Crystal  Space group  Case  Theory  Remark  Result
monoclinic HfO2  P21/c  P on Hf's site, charge 0, spin 1/2, about C1 symmetry, nucleus: O with 1 P at 1.57 Å and 2 Hf at 2.21 to 2.29 Å, 1.57 Å from the atom with the most spin  r²SCAN on HSE06 geometries  this charge is never the stable one; in a test radical the isotropic part was over 25% off the all-electron value  isotropic part of the ¹⁷O hyperfine tensor -50.6 MHz; anisotropic part b of the ¹⁷O hyperfine interaction (A∥ = a_iso + 2b) -15.0 MHz
alpha-quartz SiO2  P3_221, no. 154  copper dopant on a silicon site, charge -2, spin 1/2, about C2 symmetry, nucleus: O with 2 Si at 1.61 to 1.65 Å, 4.4 Å from the atom with the most spin, mean of 2 alike  DD-PBE0 on HSE06 geometries  -  isotropic part of the ¹⁷O hyperfine tensor -0.56 MHz; anisotropic part b of the ¹⁷O hyperfine interaction (A∥ = a_iso + 2b) -0.34 MHz; ¹⁷O quadrupolar coupling constant CQ -4.99 MHz; site spin magnetisation (Voronoi-cell integration) 0.001 electrons